Simulation summary

compound; symmetry; theory; resistivity times mean free path along worst axis [×10⁻¹⁶ Ω m²]
FeMoN2; P63/mmc; r2SCAN meta-GGA; 316